DFT results

Calculations on monoclinic Cd₃BPO₇ in Cm with DFT (r2SCAN) yield an E_form of -2.02 eV/atom.
With DFT (PBEsol), we obtain for a neutral Co vacancy in rhombohedral CoInF₆ in R-3 (supercell size: 32 atoms) a density of electronic states g(E) within roughly 0.4 eV on either side of the Fermi level of 0.782 states/eV per atom, an electron spin polarization in an energy window around E_F of -38.60 %, a total spin magnetic moment of the cell of 14.03 μ_B and a largest local spin magnetic moment μ_spin of 3.111 μ_B.
Calculations on a neutral Mg vacancy in monoclinic Pb₃Mg₂S₄Se in C2/m (supercell size: 30 atoms) with MS2 yield a theoretical maximum gap around the Fermi energy of 0.911 eV and a theoretical energy gap between occupied and unoccupied states of 0.000 eV.
With PBEsol+DMFT, we obtain for Sn substituting for Ge in Cr2CoGe in F-43m (1 in 8) a maximum PM-phase persistent d-shell moment of 1.175 μ_B and a maximum equal-time d-shell moment of 2.233 μ_B.